Calculations on K4CdP2 in R-3m (-0.8% uniaxial strain along [11-20]) with DFT (r2SCAN) (remark: doubtful) yield an orientationally averaged electronic relative permittivity ε$_r$,∞ of 4.459 and a long-wavelength refractive index n$_∞$ averaged over polarisation directions of 2.112.